Computed values

* Pd16B3 (C2/c): DFT (r2SCAN) heat of formation -0.22 eV atom⁻¹
* Lu2SnS5 (#44), temperature: 300: DFT (r2SCAN) c-axis phonon thermal conductivity κph at T = 300 K (Boltzmann transport equation, r²SCAN meta-GGA) 4.17 W m⁻¹ K⁻¹
* (0001)-oriented β-GaS surface (#194): r2SCAN+rVV10 surface energy γ 0.13 J/m²
* Ba4PdAs2 (Cc), (010) surface: r2SCAN+rVV10 surface energy γ 0.71 J/m²
* Y3SbTe6 (C2/m): r2SCAN+rVV10 (remark: without LO-TO splitting) maximum zone-center phonon frequency (no LO-TO splitting) 185 cm⁻¹
* C10H17 (#2): the Bethe-Salpeter equation (on r2SCAN's bands) BSE binding energy of the lowest singlet exciton 0.945 eV, total oscillator strength of the lowest bright exciton 4.39 per nm³, f_osc (first bright exciton, optimal polarization) 13.2 per nm³, ΔEST 2143.6 meV
* Hf6NbN8 (#225): linear response in r2SCAN λep 0.98
* SiP (P63/mmc): r2SCAN+rVV10 modulus of rigidity (G) 28 GPa, Young modulus 69 GPa
* CsRu(CN)3 (#160): r2SCAN+rVV10 bulk modulus 87 GPa
* KCaWReO8 (P2/c): hybrid DFT (HSE06) κ-weighted median phonon MFP (HSE06, BTE, 300 K) 2.5 nm, 4ph share of the total scattering rate of heat-carrying phonons at 300 K (HSE06 phonon BTE) 22.4 %
* Cd4SiAs4 (#4), non-spin-polarized: r2SCAN+rVV10 density ρ 5.87 g/cm^3, crystal binding energy relative to isolated atoms 2.61 eV atom⁻¹
* LaLuO3 (#62): hybrid DFT (HSE06) calculated bandgap 6.37 eV; vs experiment: optical gap 5.6 eV (perovskite)
* Nb5BeSi2 (#140), spin-orbit: if heavy: DFT (r2SCAN) r2SCAN logarithmically averaged phonon energy ħω_log, with the spin-orbit coupling correction if any 20.2 meV, clean-limit λL (r2SCAN, SOC-corrected where applicable) 76 nm, intrinsic coherence length ξ0 (r²SCAN, SOC-corrected where applicable) 31 nm, spread of the SC gap Δ(k) over the FS (r2SCAN, incl. any SOC correction) 41 %, λ⟨ω²⟩ (r2SCAN, with any SOC correction) 460 meV²
* Nd2SbTe5 (#38): DFT (r2SCAN) Fermi velocity (RMS average) 7.74 10⁵ m/s, unscreened plasma frequency along a 5.19 eV, b-axis plasma frequency 5.42 eV, c-axis plasma energy ħω_p 0.96 eV, difference between the maximum and minimum plasma frequencies (r2SCAN) 4.46 eV
* AcAs (Fm-3m), temperature: 900, bands: hse06, carriers: electrons, doping: 19: strained cells' levels (r2SCAN, without spin-orbit coupling) CBM deformation potential E_def 4.6 eV
* Ba2SrWO6 (#14): an optimally tuned hybrid with spin-orbit coupling calculated bandgap 5.08 eV
* K2Cu3Se2Br (#166): hybrid DFT (HSE06) calculated bandgap 2.36 eV
* Mg3N2 (I4/mmm): DFT (r2SCAN) heat of formation -0.70 eV atom⁻¹; vs experiment: Mg3N2 (cubic, Ia-3): formation enthalpy -461 kJ/mol
* CsCuO (#139), temperature: 300: r2SCAN+U κL along c at 300 K (r2SCAN+U, phonon BTE) 1.33 W m⁻¹ K⁻¹
* LiHoMgWN4 (#7): DFT (r2SCAN) r2SCAN electronic dielectric constant 5.24
* LiPd4O5 (#131): DFT (r2SCAN) density ρ 7.10 g/cm^3, crystal binding energy relative to isolated atoms 3.99 eV atom⁻¹, DOS at the Fermi level 0.345 per eV per atom
* Ga3SiAs3 (#146): DD-r2SCANH with spin-orbit coupling DD-r²SCANH direct–fundamental gap difference Eg,dir − Eg 0.00 eV
* (111)-oriented TiZn2Sn surface (#123): DFT (r2SCAN) surface energy γ 1.01 J/m²
* Zr6CuCd2 (#189): DFT (PBEsol) density ρ 7.46 g/cm^3, formation energy ΔEcp relative to the most competing phases 96 meV/atom, DOS at the Fermi level 1.38 per eV per atom